Simulation summary

## rhombohedral GaAl4N2P3 [R3m], biaxially strained by -0.8% in the (10-10) plane
hybrid DFT (HSE06) results
computed band gap: 0.49 eV

## rhombohedral Fe6CdSi [R-3m], FM
LAK results
D(E) averaged from about 0.2 eV below to about 0.2 eV above E_F: 0.622 states/eV per atom
DOS spin polarization near E_F: -49.15 %
maximum site-projected spin moment: 2.681 μ_B

## HfZr2Pt4Bi4 [I-42m]
r²SCAN+rVV10 results
computed smallest direct gap: 0.730 eV

## TiSnPtS6 [P-31c]
B3PW91 results
computed smallest direct gap: 2.078 eV

## Sc3RhGaAl2SnGe [Ima2]
hybrid DFT (HSE06) results
volume per atom: 18.3 Å^3/atom

## ScGa2AlN4 [Pm], +6.75% shear strain between [100] and [010]
DFT-PBEsol results
computed band gap: 2.57 eV

## rhombohedral Ag2SnCl6 [R-3]
r²SCAN+D3(BJ) results
incompressibility: 20 GPa

## Ga3NP2 [P3m1]
PET-OMat-S (machine-learned potential) results
second-order elastic constant C44: 47.80 GPa
Hill-averaged Poisson ratio: 0.254
empirically predicted hardness H_V: 7.796 GPa
longitudinal sound velocity v_l (polycrystalline): 5.931 km/s
transverse wave speed c_T in a polycrystalline solid: 3.408 km/s
Debye temperature from elastic constants: 432.0 K